DFT results

We ran RPBE on chalcopyrite MgSiN₂ (remark: doubtful: it includes the strain energy of another functional's geometry) and found that its energy relative to the Pna21 phase is 30.05 meV atom⁻¹.